| compound | case | method | remark | outward kinetic energy left to the SiF once it has escaped (estimated after a recoil of 7.732 eV) [eV] | outward kinetic energy left to the SiF once it has escaped (estimated after a recoil of 8.962 eV) [eV] |
|---|---|---|---|---|---|
| chlorine-terminated silicon (111) surface (one Cl per topmost atom) after replacing 0.9 chlorine atoms per square nanometer with fluorine | recoil ejection of SiF from the surface, kick along the outward normal to the group SiF as a whole, which has 3 Si-Si bonds to the surface and whose Si lies 2.07 Å below the highest atom, 1.15 nm² cell at 0 K | r²SCAN molecular dynamics | not checked against measurements | 0.40 | 1.77 |